DFT results

The (010) surface of MgNi5P2 [Immm] (6.4 Å film) was studied in DFT-r2SCAN, where its surface energy σ equals 1.83 J/m^2.
Within DFT-r2SCAN, a (0 0 1)-oriented La$_{3}$PSe$_{2}$ surface [Immm] (film 12.8 angstroms in thickness) is found to have a surface energy σ of 0.80 J/m^2.
The (0001) facet of Au-Cu-Sn compound Au$_{6}$CuSn$_{12}$ [R$\bar{3}$] (film 7.6 angstroms in thickness) was studied in DFT-HSE06 (remark: doubtful: it includes the strain energy of another functional's geometry), where its surface energy σ equals 0.42 J/m^2.
Within DFT-r2SCAN, the (1 1 0) facet of lithia (Li$_{2}$O) [P4$_{2}$/mnm] (film 9.1 angstroms in thickness) is found to have a surface energy σ of 0.77 J/m^2.
Within DFT-HSE06, the (10$\bar{1}$1) facet of lead manganese chloride (PbMn$_{2}$Cl$_{6}$) [P$\bar{3}$1m] (film 12.4 angstroms in thickness) is found to have a surface energy σ of 0.16 J/m^2.
Within DFT-r2SCAN, the (1 0 0) facet of zirconium tungsten germanide (Zr$_{2}$WGe$_{2}$) [P4/mbm] (film 10.2 angstroms in thickness) is found to have a surface energy σ of 2.37 J/m^2.
The (0 1 0) facet of cesium potassium bromide (CsK$_{2}$Br$_{3}$) [Immm] (film 3.4 angstroms in thickness) was studied in DFT-HSE06, where its surface energy σ equals 0.10 J/m^2.
Within HSE12s, the (1 1 0) facet of rhodium zinc germanide (Rh$_{2}$ZnGe) [Fm$\bar{3}$m] (film 4.2 angstroms in thickness) (remark: doubtful: it includes the strain energy of another functional's geometry) is found to have a surface energy σ of 1.50 J/m^2.
The (010) surface of Y6BiSe5 [C2/m] (18.4 Å film) was studied in r²SCAN+SOC (remark: doubtful: it includes the strain energy of another functional's geometry), where its surface energy σ equals 0.91 J/m^2.
Within r²SCAN+SOC, a (11$\bar{2}$0)-oriented Ti$_{2}$PBi surface [P6$_{3}$/mmc] (film 7.3 angstroms in thickness) (remark: doubtful: it includes the strain energy of another functional's geometry) is found to have a surface energy σ of 1.41 J/m^2.
The (0 0 1) facet of molybdenum tin oxide (MoSn$_{2}$O$_{6}$) [P4$_{2}$/mnm] (film 4.9 angstroms in thickness) was studied in DFT-HSE06 (remark: doubtful: it includes the strain energy of another functional's geometry), where its surface energy σ equals 1.69 J/m^2.
The (1 0 0) facet of Ti-Rh compound Ti$_{7}$Rh [Immm] (film 4.6 angstroms in thickness) was studied in vdW-DF3-opt2 (remark: doubtful: it includes the strain energy of another functional's geometry), where its surface energy σ equals 2.20 J/m^2.
Within DFT-r2SCAN, the (11$\bar{2}$0) facet of silver gold aluminum oxide (AgAuAl$_{2}$O$_{4}$) [P$\bar{6}$m2] (film 4.3 angstroms in thickness) is found to have a surface energy σ of 1.51 J/m^2.
The (0 0 1) facet of Sc-Ti compound ScTi$_{3}$ [Pmmn] (film 10.4 angstroms in thickness) was studied in DFT-HSE06 (remark: doubtful: it includes the strain energy of another functional's geometry), where its surface energy σ equals 1.77 J/m^2.
The (1 0 0) facet of Au-Ag-Cu compound Au$_{2}$Ag$_{3}$Cu$_{2}$ [Cmmm] (film 10.2 angstroms in thickness) was studied in DFT-r2SCAN, where its surface energy σ equals 1.15 J/m^2.
Within MACE-MPA-0 (machine-learned potential), the (1 0 0) facet of silver(II) sulfate (AgSO$_{4}$) [I$\bar{4}$] (film 8.8 angstroms in thickness) is found to have a surface energy σ of 0.05 J/m^2.
The (0 1 0) facet of Nb-Mo-Al compound NbMoAl$_{6}$ [C2/m] (film 5.8 angstroms in thickness) was studied in DFT-PBEsol, where its surface energy σ equals 2.03 J/m^2.
The (10$\bar{1}$0) facet of Mg-Zr-Al compound MgZrAl [P$\bar{6}$2m] (film 6.8 angstroms in thickness) was studied in DFT (LDA) (remark: doubtful: it includes the strain energy of another functional's geometry), where its surface energy σ equals 1.68 J/m^2.
Within PET-OMat-S (machine-learned potential), the (110) surface of TaRu2Fe [Fm-3m] (4.3 Å film) is found to have a surface energy σ of 2.34 J/m^2.
The (110) surface of YScAgCu [P4mm] (4.8 Å film) was studied in DFT-PBEsol, where its surface energy σ equals 1.19 J/m^2.
The (1 0 0) facet of scandium aluminum germanide (ScAlGe) [P4/nmm] (film 7.7 angstroms in thickness) was studied in r²SCAN+SOC, where its surface energy σ equals 1.22 J/m^2.
Within DFT-HSE06, the (100) surface of Sc2NiIn2Sn4 [Cmmm] (6.3 Å film) (remark: doubtful: it includes the strain energy of another functional's geometry) is found to have a surface energy σ of 0.97 J/m^2.
Within EAM (force field), the (1 1 0) facet of Au-Ag-Al compound Au$_{4}$Ag$_{3}$Al [P4/mmm] (film 4.2 angstroms in thickness) is found to have a surface energy σ of 1.05 J/m^2.
Within HISS, the (1 1 1) facet of ceria (cerium(IV) oxide) [Fm$\bar{3}$m] (film 9.3 angstroms in thickness) (remark: doubtful: it includes the strain energy of another functional's geometry) is found to have a surface energy σ of 0.90 J/m^2. Experiment gives CeO2 (Fm-3m) a mean surface energy of 1.16 J/m² (surface enthalpy, anhydrous surface, averaged over facets, calorimetry on nanoparticles).